Calculated properties

A substitutional gold impurity at the silicon site (AuSi) in beta-Si3N4 (charge -2, spin 1/2, about C1 symmetry, nucleus: N with 2 Si at 1.65 Å and 1 Au at 2.06 Å, 2.06 Å from the atom with the most spin) was studied in r2SCAN on HSE06 geometries (remark: in a test radical the isotropic part was over 25% off the all-electron value), where its isotropic ¹⁴N hyperfine coupling a equals 6.25 MHz and its axial ¹⁴N hyperfine coupling b (A∥ = a + 2b) equals 3.82 MHz.